Computed values

Crystal, Symmetry, Case, Method, Result
WN(10-10) surface, "P63mc, #186", 5.0 Å thick layer, DFT (PBEsol), mean NN distance 1.912 Å; slab thickness between the outermost nuclei 3.463 Å; min. internuclear distance 1.912 Å
ordered ZrSe1.5S0.5, "Cm, #8", "2D slab, 2-layer-thick film", PBE+D3(BJ), mean NN distance 2.620 Å; z_max − z_min of the atomic positions 9.245 Å; mean layer spacing 6.003 Å
LiAgCl2(11-20) surface, "R-3m, #166", 7.4 Å thick layer, DFT (PBEsol), mean NN distance 2.431 Å; slab thickness between the outermost nuclei 5.781 Å; min. internuclear distance 2.316 Å
CdCl2, P-4m2, "sheet, 3 layers", r2SCAN+D3(BJ), mean NN distance 2.481 Å
Li2Te, -, "(111) film, about 11 Å thick, with Cu for the outermost Li", DFT (PBE), mean NN distance 2.741 Å; z_max − z_min of the atomic positions 7.779 Å; distance from a substituent to the closest unsubstituted atom of the slab 2.665 Å
wurtzite ZnSe(10-10) surface, -, 3.4 Å thick layer, DFT (PBEsol), mean NN distance 2.367 Å; slab thickness between the outermost nuclei 1.685 Å; min. internuclear distance 2.367 Å
VMo4(010) surface, "Fmmm, #69", 4.4 Å thick layer, DFT (PBE), mean NN distance 2.525 Å; slab thickness between the outermost nuclei 2.162 Å; min. internuclear distance 2.479 Å
Hf2CN(010) surface, "C2/m, #12", 8.1 Å thick layer, DFT (PBE), mean NN distance 2.199 Å; slab thickness between the outermost nuclei 6.486 Å; min. internuclear distance 2.135 Å
Zr2CN(10-10) surface, "R-3m, #166", 3.8 Å thick layer, DFT (PBEsol), mean NN distance 2.134 Å; slab thickness between the outermost nuclei 2.280 Å; min. internuclear distance 2.106 Å
monoclinic Nb6C5(110) surface, -, 13.5 Å thick layer, DFT (PBEsol), mean NN distance 2.095 Å; slab thickness between the outermost nuclei 12.47 Å; min. internuclear distance 2.017 Å
SrCa2MgPb2(100) surface, "Pmn21, #31", 10.2 Å thick layer, DFT (PBE), mean NN distance 3.081 Å; slab thickness between the outermost nuclei 8.107 Å; min. internuclear distance 2.813 Å
BaPb, Cmcm, "(010) surface, 6.5 Å film", DFT (PBE), mean NN distance 3.441 Å; slab thickness between the outermost nuclei 3.256 Å; min. internuclear distance 3.194 Å
ordered Zr0.5Hf0.5O2(010) surface, "Pmmn, #59", 3.5 Å thick layer, r2SCAN meta-GGA, mean NN distance 1.984 Å; slab thickness between the outermost nuclei 1.896 Å; min. internuclear distance 1.972 Å
AlCu(11-20) surface, "P-6m2, #187", 12.4 Å thick layer, DFT (PBEsol), mean NN distance 2.500 Å; slab thickness between the outermost nuclei 11.19 Å; min. internuclear distance 2.437 Å
rammelsbergite (NiAs2), "Pnnm, #58", "(010)-oriented surface, 5.8 Å thick layer", DFT (PBEsol), mean NN distance 2.310 Å; slab thickness between the outermost nuclei 4.268 Å; min. internuclear distance 2.304 Å
WSeTe, "P63mc, #186", "2D slab, 3-layer-thick film", rVV10, mean NN distance 2.646 Å; z_max − z_min of the atomic positions 17.26 Å; mean layer spacing 6.866 Å